rutile GeO2, uniaxially strained by -1.5% along [001]; GGA-PBEsol; strain energy: 2.933 meV/atom; axial stress under uniaxial loading (tensile positive): -6.552 GPa
WC-type NbN, -0.75% equibiaxial strain in (11-20); SevenNet-l3i5 (machine-learned potential); strain energy: 2.716 meV/atom; mean in-plane stress σ∥ (positive = tensile): -5.210 GPa
InGaZnO4 (R3m), -0.5% uniaxial strain along [11-20]; SevenNet-l3i5 (machine-learned potential); strain energy: 0.135 meV/atom; axial stress under uniaxial loading (tensile positive): -0.710 GPa
Fe2PtNi5 (P4/mmm), -0.5% uniaxial strain along [001]; PET-OMat-S (machine-learned potential); strain energy: 0.139 meV/atom; axial stress under uniaxial loading (tensile positive): -0.734 GPa
Fe2PtPdNi4 (Pmmm), -1% biaxial strain in the (001) plane; EAM (force field); strain energy: 1.093 meV/atom; mean in-plane stress σ∥ (positive = tensile): -1.512 GPa
Nb2MoN3 (P-6m2), +1.5% uniaxial strain along [1-100]; MACE-MPA-0 (machine-learned potential); strain energy: 2.505 meV/atom; axial stress under uniaxial loading (tensile positive): 4.921 GPa
Si3C5 (P-43m), -2.25% equibiaxial strain in (001); Tersoff (force field); strain energy: 138.3 meV/atom; mean in-plane stress σ∥ (positive = tensile): -90.27 GPa
SnGeO4 (Cmmm), +5.4% shear strain between [001] and [010]; MACE-MPA-0 (machine-learned potential); strain energy: 8.194 meV/atom; shear stress τ: 4.345 GPa